Simulation summary

crystal, method, remark, result
P4/mmm TiAlN2(001) [rock salt (100)] on a R3m GeTe(11-20) substrate, r2SCAN+rVV10, -, d_min (film–substrate) 2.65 Å; interface dipole -2.60 eV
Fm-3m Cu(111) deposited on P63/mmc InGaO3(0001), r2SCAN+rVV10 with HSE06 band edges, this method failed a lab check: a barrier's change between two metals on one substrate, Ec − EF at the interface -0.233 eV; EF − Ev at the interface 3.53 eV